{"compound": "Ga1 P1 S1 Zn1", "space_group": "R3m", "system": "-1.5% (0001) biaxial strain", "method": "DFT-PBEsol", "out-of-plane strain ε_⊥ for the (0001) orientation [%]": 0.815}
{"compound": "Se", "space_group": "P3_121", "system": "+3% (0001) biaxial strain", "method": "PBE+D3(BJ)", "out-of-plane strain ε_⊥ for the (0001) orientation [%]": -1.509}
{"compound": "Ge3 N8 Si3", "space_group": "R-3m", "system": "+1.5% (0001) biaxial strain", "method": "DFT-PBE", "out-of-plane strain ε_⊥ for the (0001) orientation [%]": -0.410}
{"compound": "hexagonal Gd2O3", "space_group": "P-3m1", "system": "+0.5% (0001) biaxial strain", "method": "DFT-PBEsol", "out-of-plane strain ε_⊥ for the (0001) orientation [%]": -0.610}
{"compound": "Pb3 S8 Si1", "space_group": "R-3m", "system": "-0.8% (0001) biaxial strain", "method": "DFT (LDA)", "out-of-plane strain ε_⊥ for the (0001) orientation [%]": 0.463}
{"compound": "Pt2 S6 Sn1", "space_group": "P-3m1", "system": "+2% (0001) biaxial strain", "method": "PBE+D3(BJ)", "out-of-plane strain ε_⊥ for the (0001) orientation [%]": -2.998}
{"compound": "Mo2 Re2 S7 Se1", "space_group": "P3m1", "system": "+3% (0001) biaxial strain", "method": "PBE+D3(BJ)", "out-of-plane strain ε_⊥ for the (0001) orientation [%]": -1.666}
{"compound": "Hf1 N2 W1", "space_group": "P-6", "system": "+1.5% (0001) biaxial strain", "method": "DFT-r2SCAN", "out-of-plane strain ε_⊥ for the (0001) orientation [%]": -0.686}
{"compound": "Al10 Mo1 W1", "space_group": "P312", "system": "-1% (0001) biaxial strain", "method": "DFT-PBEsol", "out-of-plane strain ε_⊥ for the (0001) orientation [%]": 0.429}
{"compound": "C2 Si1 Ti1", "space_group": "R3m", "system": "+0.75% (0001) biaxial strain", "method": "DFT-PBEsol", "out-of-plane strain ε_⊥ for the (0001) orientation [%]": -0.412}
{"compound": "Ag1 Ge1 La3 S7", "space_group": "P6_3", "system": "-2% (0001) biaxial strain", "method": "DFT-r2SCAN", "out-of-plane strain ε_⊥ for the (0001) orientation [%]": 2.019}
{"compound": "Li2 Nb1 O6 Ta1", "space_group": "R-3", "system": "+1.2% (0001) biaxial strain", "method": "DFT-PBE", "out-of-plane strain ε_⊥ for the (0001) orientation [%]": -0.836}
{"compound": "ScInO3", "space_group": "R3c", "system": "-1% biaxial strain in the (0001) plane", "method": "DFT-PBEsol", "out-of-plane strain ε_⊥ for the (0001) orientation [%]": 1.049}
{"compound": "R8 Si", "space_group": "R-3", "system": "-0.5% (0001) biaxial strain", "method": "DFT-PBEsol", "out-of-plane strain ε_⊥ for the (0001) orientation [%]": 0.316}
{"compound": "Mo1 S2 Te2 W1", "space_group": "P-6m2", "system": "+1.5% (0001) biaxial strain", "method": "PBE+D3(BJ)", "out-of-plane strain ε_⊥ for the (0001) orientation [%]": -0.625}
{"compound": "RbAu3Se2", "space_group": "P-3m1", "system": "+2.4% biaxial strain in the (0001) plane", "method": "DFT-PBEsol", "out-of-plane strain ε_⊥ for the (0001) orientation [%]": -3.705}
{"compound": "Al3 O6 V1", "space_group": "R3", "system": "-2% (0001) biaxial strain", "method": "DFT-PBE", "out-of-plane strain ε_⊥ for the (0001) orientation [%]": 1.313}
{"compound": "Ge2SbGaTe5", "space_group": "P3m1", "system": "+0.75% biaxial strain in the (0001) plane", "method": "rev-vdW-DF2", "out-of-plane strain ε_⊥ for the (0001) orientation [%]": -0.876}
{"compound": "HfZr", "space_group": "P-6m2", "system": "-3% biaxial strain in the (0001) plane", "method": "DFT-PBEsol", "out-of-plane strain ε_⊥ for the (0001) orientation [%]": 2.448}
{"compound": "V2S3Se", "space_group": "P-6m2", "system": "-1.5% biaxial strain in the (0001) plane", "method": "PBE+D3(BJ)", "out-of-plane strain ε_⊥ for the (0001) orientation [%]": 0.989}
{"compound": "Ge1 N8 Si5", "space_group": "R-3m", "system": "-1% (0001) biaxial strain", "method": "DFT-PBEsol", "out-of-plane strain ε_⊥ for the (0001) orientation [%]": 0.263}
{"compound": "As1 Mn1 Ru1", "space_group": "P-62m", "system": "-2% (0001) biaxial strain", "method": "DFT-PBE", "out-of-plane strain ε_⊥ for the (0001) orientation [%]": 2.132}
{"compound": "Cd1 Mn3 Se4", "space_group": "P3m1", "system": "+2.4% (0001) biaxial strain", "method": "DFT-PBE", "out-of-plane strain ε_⊥ for the (0001) orientation [%]": -2.520}
{"compound": "2H-WTe2", "system": "-0.75% (0001) biaxial strain", "method": "rev-vdW-DF2", "out-of-plane strain ε_⊥ for the (0001) orientation [%]": 0.356}